Calculated properties

In$_2$MgF$_4$ (No. 135), carriers: holes; hybrid DFT (HSE06); HSE06 minimum direct VB1–VB2 splitting near the VBM 0.00 eV
In$_4$BeTl$_2$F$_8$ (No. 118), carriers: holes; hybrid DFT (HSE06); HSE06 minimum direct VB1–VB2 splitting near the VBM 0.02 eV